With PET-OMAD-S (machine-learned potential), we obtain for W2AlN in P6_3/mmc, no. 194 a bulk modulus K of 248 GPa.
With PBEsol, we obtain for BaMg2Sb2 in P-3m1, no. 164 (on the lattice of BaMg2Bi2) an elastic modulus C33 of 58.71 GPa, an elastic modulus C44 of 25.33 GPa, a Poisson's ratio (Hill) of 0.201, a vL (polycrystal) of 3.833 km/s, a polycrystalline shear wave velocity of 2.344 km/s and a θD from elastic constants of 239.5 K.
With PBEsol, we obtain for zircon-type LuAsO4 (remark: doubtful) a mean bond length between the As site and its 4 nearest neighbours of 1.708 Å.
Calculations on wurtzite CdSe (at 1.5 GPa) with PBEsol (remark: without LO-TO splitting) yield a highest phonon wavenumber at q = 0 (without LO–TO splitting) of 193 1/cm.
Calculations on YSi2 in P6/mmm, no. 191 with r²SCAN+SOC yield a ρλ perpendicular to the c-axis of 6.634 10⁻¹⁶ Ω m² and a c-axis resistivity scaling figure of merit (ρ0λ) of 11.74 10⁻¹⁶ Ω m².
With PBEsol, we obtain for Li2AgGe in F-43m, no. 216 a density ρ of 5.467 g/cm3, an average distance from each atom to its closest neighbor of 2.677 Å, a unit-cell edge length a of 6.181 Å and a mean bond length between the Ag site and its 8 nearest neighbours of 2.677 Å.
With r²SCAN, we obtain for B1 ZrC an average DOS within approximately ±0.2 eV of the Fermi level of 0.133 states/eV per atom, a Drude ħω_p (rms average over x, y and z) of 3.223 eV and a directionally averaged resistivity–mean free path product of 32.47 10⁻¹⁶ Ω m².
With PBEsol, we obtain for Nowotny–Juza LiZnN a min. optical phonon freq. at Γ (imag. as negative) of 340.6 1/cm, a directionally averaged lattice thermal conductivity κL at room temperature of 15.20 W m⁻¹ K⁻¹ and an average lattice thermal conductivity of the isotopically pure crystal at room temperature of 18.03 W m⁻¹ K⁻¹.